| Formula | System | Functional | Remark | Result |
|---|---|---|---|---|
| low-density amorphous SiO₂ | one HCl molecule | transition-state theory on r2SCAN+rVV10 | not checked against measurements; the glass is a bond-switching model; uncertain by an order of magnitude or more; a real film may be far more permeable; in some cells the top is approximate, as no saddle converged | log10 permeability in mol/(m s Pa) at 200 °C (dilute-gas limit, median of 5 cells) -14.7; log10 permeability in mol/(m s Pa) at 400 °C (dilute-gas limit, median of 5 cells) -14.8; log10 permeability in mol/(m s Pa) at 900 °C (dilute-gas limit, median of 5 cells) -14.7 |
| H-free a-SiO_xC_y with 9 at.% C (cell composition Si₄₂C₁₀O₆₄) | one Ne atom, one amorphous cell, at its Si10C1O9 ring bottleneck, nearest atom 2.34 Å from the center in the gas-free matrix, minimum penetrant–matrix distance Ne–O 2.43 Å | transition-state theory on r2SCAN+rVV10 | not checked against measurements; the glass is a bond-switching model; uncertain by an order of magnitude or more; a real film may be far more permeable | decadic logarithm of the gas permeability coefficient in mol·m⁻¹·s⁻¹·Pa⁻¹ for that cell at infinite dilution and 25 °C -16.5; decadic logarithm of the gas permeability coefficient in mol·m⁻¹·s⁻¹·Pa⁻¹ for that cell at infinite dilution and 200 °C -15.4; decadic logarithm of the gas permeability coefficient in mol·m⁻¹·s⁻¹·Pa⁻¹ for that cell at infinite dilution and 400 °C -14.9; decadic logarithm of the gas permeability coefficient in mol·m⁻¹·s⁻¹·Pa⁻¹ for that cell at infinite dilution and 900 °C -14.2 |
| porous organosilicate glass (SiCOH) with a CH3:Si ratio of 2:3 (Si₂₇C₁₈O₄₅H₅₄ model) | one HF molecule | transition-state theory on rev-vdW-DF2 on r2SCAN+rVV10 geometries | not checked against measurements; the glass is a bond-switching model; may hold only below about 10^4 Pa; uncertain by an order of magnitude or more; a real film may be far more permeable; in some cells the top is approximate, as no saddle converged, or a lower path may be missing, or one of the path's saddles is unconfirmed, so the barrier may be too low | log10 permeability in mol/(m s Pa) at 25 °C (dilute-gas limit, median of 5 cells) -11.1 |
| SiBCN glass (H atomic fraction 8%, model stoichiometry Si₂₈B₂₄N₅₄C₈H₁₀) | one CO molecule | transition-state theory on PBE0-D3(BJ) on r2SCAN+rVV10 geometries | not checked against measurements; the glass is a bond-switching model; for the intact gas, which may also react with the glass; may be too low, as a cell with no path isn't counted; uncertain by an order of magnitude or more; a real film may be far more permeable | log10 permeability in mol/(m s Pa) at 200 °C (dilute-gas limit, median of 4 cells) -25.6; log10 permeability in mol/(m s Pa) at 400 °C (dilute-gas limit, median of 4 cells) -22.6 |
| phosphosilicate glass with one P to eight Si (modelled as Si32P4O74) | one triplet O2 molecule, at one cell's bottleneck, centred 2.11 Å from the nearest atom of the undisturbed glass, closest contact O to O 2.49 Å | transition-state theory on r2SCAN+rVV10 | not checked against measurements; the glass is a bond-switching model; the search can miss sites where the gas takes an electron or reacts; uncertain by an order of magnitude or more; a real film may be far more permeable | decadic logarithm of the gas permeability coefficient in mol·m⁻¹·s⁻¹·Pa⁻¹ for that cell at infinite dilution and 25 °C -25.0; decadic logarithm of the gas permeability coefficient in mol·m⁻¹·s⁻¹·Pa⁻¹ for that cell at infinite dilution and 200 °C -21.3; decadic logarithm of the gas permeability coefficient in mol·m⁻¹·s⁻¹·Pa⁻¹ for that cell at infinite dilution and 400 °C -19.3; decadic logarithm of the gas permeability coefficient in mol·m⁻¹·s⁻¹·Pa⁻¹ for that cell at infinite dilution and 900 °C -17.3 |